Simulation summary

DFT (r2SCAN) gives AlGaPt4Sc6 in C2/m an average distance from Al to its 12 nearest neighbors of 2.959 angstrom and an average distance from Ga to its 12 nearest neighbors of 2.975 angstrom.